Computed values

[r²SCAN] AlIn5N4P2 (P3m1), point defect Zn_In (site 5 of 5), 5% Zn substitution: density of states within about 0.4 eV of the Fermi level = 0.087 states/eV per atom
[MVS] corundum-type V2O3 (R-3c), point defect Ag_V, on 1 of 16 sublattice sites: density of states within about 0.4 eV of the Fermi level = 0.553 states/eV per atom, spin polarisation near the Fermi level = 97.24 %, net spin moment of the cell = 27.99 μB, largest spin moment on one atom = 1.855 μB
[r²SCAN] Cu3Au-type SnNi3, point defect Be_Ni, on 1 of 24 sublattice sites: density of states within about 0.4 eV of the Fermi level = 0.531 states/eV per atom
[PBEsol] Ga7Fe5Zr (C2), point defect V_Ga^0 (next to 4 Fe and 6 Ga), 26 atoms per supercell (remark: doubtful: it relaxed to a cell whose proportions differ from the given one's by over 8%): density of states within about 0.4 eV of the Fermi level = 0.679 states/eV per atom, spin polarisation near the Fermi level = -16.73 %, net spin moment of the cell = 16.71 μB, largest spin moment on one atom = 2.106 μB
[r²SCAN] Al7Ag5 (Pm), point defect V_Al^0 (site 1 of 5), 24 atoms per supercell: density of states within about 0.4 eV of the Fermi level = 0.297 states/eV per atom
[WC] ZnLaAsN (P6_3mc): density of states within about 0.4 eV of the Fermi level = 0.790 states/eV per atom
[OFR2] Ta3TiC3Si (Cm), neutral Ti-on-Ta antisite (site 3 of 3), 24-atom cell: density of states within about 0.4 eV of the Fermi level = 0.319 states/eV per atom
[r2SCAN+rVV10] PdRuZr2 (P4/mmm), point defect Co_Ru, on 1 of 8 sublattice sites: density of states within about 0.4 eV of the Fermi level = 0.789 states/eV per atom, spin polarisation near the Fermi level = 1.17 %, net spin moment of the cell = 1.418 μB, largest spin moment on one atom = 1.677 μB
[r2SCAN-L] Al4Pd3PtLa2 (P-4m2), point defect Si_Al (site 2 of 3), on 1 of 16 sublattice sites: density of states within about 0.4 eV of the Fermi level = 0.694 states/eV per atom
[MS-PBEl] HfLaP2 (R-3m), point defect V_La^0, 28 atoms per supercell: density of states within about 0.4 eV of the Fermi level = 0.291 states/eV per atom
[r²SCAN] Ba5Bi2P (P-1), neutral Ba vacancy (13-fold site), 32-atom cell: density of states within about 0.4 eV of the Fermi level = 0.375 states/eV per atom
[r²SCAN] BiYbBa2O6 (R-3), point defect V_Ba^0, 30 atoms per supercell (remark: doubtful): density of states within about 0.4 eV of the Fermi level = 1.142 states/eV per atom
[HISS] Pt4Ru4Mo4WTa3 (Immm): density of states within about 0.4 eV of the Fermi level = 0.466 states/eV per atom, energy of mixing from WMoRuPt and TaMoRuPt in the Pmmm structure = -6.946 meV/atom
[r²SCAN] Sc6SbAs3S2 (P-1), neutral N interstitial, 36-atom cell: density of states within about 0.4 eV of the Fermi level = 0.303 states/eV per atom
[HSE12s] Al7Ni4Co3 (Pm), point defect V_Al^0 (site 1 of 7), 28 atoms per supercell: density of states within about 0.4 eV of the Fermi level = 0.312 states/eV per atom
[optPBE-vdW] InTi2 (Cmcm): density of states within about 0.4 eV of the Fermi level = 1.157 states/eV per atom